First-principles data

Compound & Symmetry & Case & Theory & Electron affinity [eV] \\
\hline
trigonal Al$_{3}$GaAs$_{3}$Sb (11$\bar{2}$0) & P3m1 & 6.1 Å film & MS-PBEl & 4.38 \\
monoclinic In$_{2}$ZnAg$_{2}$S$_{5}$ (010) & Cm & 6.0 Å film & GGA-PBEsol & 4.90 \\
post-perovskite MgGeO3 & Cmcm & (110) surface, 10.8 Å film & HISS+SOC & 3.15 \\
hexagonal ZnRbP (11$\bar{2}$0) & P$\bar{6}$m2 & 12.2 Å film & r2SCAN+D3(BJ) & 1.95 \\
tetragonal Sn$_{2}$ZrHfS$_{8}$ (100) & I$\bar{4}$m2 & 8.3 Å film & r²SCAN & 5.40 \\
rhombohedral Sr$_{2}$SeBr$_{2}$ & R$\bar{3}$m & sheet, 2 layers & HSE12 & 2.82 \\
rhombohedral BiKSTe (11$\bar{2}$0) & R3m & 8.6 Å film & r²SCAN & 2.71 \\
tetragonal Al$_{2}$InP$_{2}$As (100) & I$\bar{4}$m2 & 8.0 Å film & LDA & 4.38 \\
monoclinic MnCaCsCl$_{6}$ (100) & C2 & 6.9 Å film & GGA-PBEsol & 5.57 \\
Hg3SSe2 & Cmc21 & (100) surface, 19.2 Å film & HLE17 & 6.19 \\
orthorhombic GaCdNO (010) & Pca2$_{1}$ & 13.8 Å film & SOGGA & 4.18 \\
CaMg2AsSb & P3m1 & (11-20) surface, 9.0 Å film & HSEsol & 3.04 \\